First-principles data

Calculations on the band of the O-H stretch of weakly hydrogen-bonded OH bonded to Si (the higher in wavenumber of 2 such; 2 modes per cell) at the reacting site before the step Ru(chd)(CO)3 → Ru(chd)(CO)2* + CO (chd = 1,3-cyclohexadiene) on hydroxylated (101) face of α-cristobalite SiO2 with 4.9 OH nm⁻² present as single silanols (1.6 nm² cell) with DFT (PBEsol) yield a mean length of the bonds involved in the stretch of 0.979 angstrom.
Calculations on Ga at the Hf position adjacent to Al at the Zr position in HfZrO4 (HZO) in #7 (polar orthorhombic phase, Hf and Zr in alternate (001) planes, charge -1, spin 1/2, about C1 symmetry, nucleus: O with 1 Al at 1.95 Å and 1 Zr at 2.42 Å, with the most spin) with PBEsol on HSE06 geometries (remark: this charge is never the stable one) yield an isotropic part of the ¹⁷O hyperfine tensor of -29.8 MHz, a ¹⁷O anisotropic hfi parameter (A∥ − a)/2 of -102 MHz, an eQV_zz/h at the ¹⁷O nucleus of -10.1 MHz and a net spin within the atom's Voronoi cell of 0.689 electrons.
Calculations on an O atom (bonded to 3 Hf at 2.06 to 2.12 Å; 1.5 Å from the defect's centre; 5.9 Å into the amorphous HfO2 from the other interface) at interstitial H (charge +1; 4.7 Å into the amorphous HfO2 from the interface) in a stack of amorphous HfO2 film on amorphous Al2O3 with r²SCAN ΔSCF on HSE06 geometries (remark: atoms' shifts narrowly missed their lab check; one small model of the interface) yield an O 1s binding energy shift with respect to the same atom without the defect of 0.46 eV.
Calculations on cleavage fracture on (100) planes in BeTe (beryllium telluride) in #216 (cut between atomic planes 1.42 Å apart, with Be outermost on one side and Te on the other) with DFT (r2SCAN) (remark: not checked against measurements; may depend on the slab's thickness) yield an unrelaxed work of separation (both surfaces combined) of 3.65 J m-2 and a rigid separation energy per cut bond of 1.82 eV.
Calculations on Mg on Hf's site next to Ta on Hf's site in monoclinic HfO2 in P21/c (charge 0, spin 1/2, about C1 symmetry, nucleus: Ta with 7 O at 1.88 to 2.27 Å, part of the defect, 3.72 Å from the atom with the most spin) with hybrid DFT (HSE06) (remark: transition-metal guests' couplings missed their lab check; this charge is never the stable one; the PAW potential made test molecules' isotropic parts too large; the isotropic part lacks core polarization; in a test radical the isotropic part was over 25% off the all-electron value) yield an A(¹⁸¹Ta) principal component (smallest in magnitude) of -0.94 MHz, an intermediate-magnitude principal value of the ¹⁸¹Ta hyperfine coupling tensor of -1.10 MHz and a ¹⁸¹Ta hyperfine tensor principal value of largest magnitude of -1.33 MHz.
With r²SCAN+rVV10, we obtain for (001)-oriented polar orthorhombic Hf0.5Zr0.5O2 (space group Pca2_1) between short-circuited titanium-terminated TiN(111) electrodes (8 cation planes thick, ordered alloy, rock-salt TiN strained to fit the film, abrupt single-domain model, polarization counted from cubic fluorite, polarized from bottom to top, with one O moved from the film's outermost layer into the electrode at the top interface, one per 79 Å², neutral cell, planes counted from the interface that the polarization points away from) (remark: not checked against measurements; an electrode reconstructed; the defect may be spread over several sites; the film became distorted at an interface) an average Bader charge of the cations in cation plane 7 of 2.39 e and an average Bader charge of the cations in cation plane 8 of 2.03 e.
With RPBE//rev-vdW-DF2, we obtain for atomic C adsorbed on Ru/Si-terminated CsCl-type RuSi(110) precovered with 14.4 Si per nm² (0.97 nm² cell) (remark: the same calculation in rev-vdW-DF2 missed its lab check on clean surfaces; the surface itself rearranges) a formation energy ΔEf with respect to gaseous CH4 and H2 of 1.99 eV and a change in adsorption energy relative to the clean surface (positive = weaker binding) of -0.75 eV.
Calculations on randomly distributed substitutional Mg on Al sites in Al3Sc (scandium trialuminide) in #221 (12.0 per 100 lattice sites, or 16% of the Al sites) with r²SCAN on PBEsol geometries yield a N(EF) of 0.33 states/(eV atom).